Computed values

unsupported (001) nanosheet comprising 6 cationic layers of orthorhombic Pca21-HfO$_2$, polar axis c, 1×2 cell, with 2 × (OH⁻ added on the positive face and H⁺ added on the negative face), doped with 2 Dy for Hf and 1 O vacancy per 52 Å² cell, dopants in the outermost cation layer at the polarization's negative face
functional: PBEsol on r2SCAN+rVV10 geometries
remark: not checked against measurements
solution energy (taking up bixbyite Dy2O3 and giving off monoclinic HfO2): -0.472 eV per Dy